Compound; Symmetry; Case; Method; Remark; Result
BaRhO6I; P312, trigonal; -; DFT (r2SCAN); doubtful: two programs disagree under PBEsol; "length of lattice vector a 5.234 Å; mean NN distance 2.007 Å"
Ni3AuSn2; P63/mmc; -0.75% biaxial strain in the (0001) plane; DFT (r2SCAN); -; "length of lattice vector a 5.062 Å; c-axis length 8.834 Å; mass density 10.34 g/cm^3; mean NN distance 2.570 Å; minimum first-shell distance around Ni 2.531 Å; longest center-to-vertex distance in the Ni coordination polyhedron 2.648 Å"
ZrIr7; Fm-3m, cubic; -; DFT (r2SCAN); -; "length of lattice vector a 7.807 Å; mass density 20.05 g/cm^3; mean NN distance 2.760 Å; minimum first-shell distance around Zr 2.760 Å; longest center-to-vertex distance in the Zr coordination polyhedron 2.760 Å"
Ag3InP2O8; C2/m, monoclinic; -1.5% isotropic strain within the (001) plane; hybrid DFT (HSE06); -; "length of lattice vector a 8.628 Å; b-axis length 5.467 Å; c-axis length 7.572 Å; mass density 5.858 g/cm^3; mean NN distance 1.731 Å; minimum first-shell distance around O 1.512 Å"